Calculated properties

La2Cu2O5 (Pbam), Ta substituting for Cu, 1 in 8 | DFT (PBEsol) | substitution energy E$_{sub}$: -5.37 eV